Calculated properties

[r²SCAN+rVV10] a shorted capacitor of tetragonal (P4mm) PbZr0.5Ti0.5O3 (001) between Ir-ended IrAl(001) electrodes, 16 cation planes thick, ending in (Zr,Ti)O2 below and PbO above, ordered alloy, CsCl-type IrAl strained to fit the film, abrupt single-domain model, polarized away from the top interface, planes counted from the interface that the polarization points away from (remark: not checked against measurements; the electrode is strained by up to 5.7%): PDOS of cation plane 13 at the Fermi level = 0.0032 per eV per cation, PDOS of cation plane 14 at the Fermi level = 0.085 per eV per cation, PDOS of cation plane 15 at the Fermi level = 0.021 per eV per cation, PDOS of cation plane 16 at the Fermi level = 0.18 per eV per cation
[ωB97M-V//ωB97X-D3(BJ)] gas-phase adduct of ZrCl₄ with CH₃SH preceding protonolysis to Zr(CH₃S)Cl₃ and HCl, singlet state (remark: not checked against measurements): ΔH_298 with respect to the isolated reactants = -55.5 kJ/mol
[PBEsol on r²SCAN geometries] MoC [P-6m2], W migration by the vacancy mechanism, on Mo's site, paired with a vacancy of Mo (remark: not checked against measurements): vacancy–solute binding energy, positive for attraction = 0.01 eV
[r²SCAN ΔSCF on r²SCAN+rVV10 geometries] 0.25 ML O(hcp)/Ru(0001)-(2×2), Co atom (in C12H9Co2O6; bonded to 5 C, and to 2 Ru of the surface) of reacted dicobalt hexacarbonyl tert-butylacetylene (split into C12H9Co2O6 (on O and Ru) and H (on Ru)), areal coverage of 0.57 per square nanometer (remark: its lab check passed, but had no case like this; its calibration, in a metal, may not carry over; other products may be lower; less sure for a transition metal in a compound): binding energy of the Co 2p3/2 photoemission line (zero at the Fermi level, calibrated using one measured line) = 779.29 eV